Simulation summary

monoclinic Ni3Co5Si4 (Pm, monoclinic), Ge incorporated on the Si sublattice (site 4 of 4), 1 in every 8 substituted by r2SCAN+rVV10 => mean density of states in a window of roughly ±0.4 eV centred on EF 0.777 states/eV per atom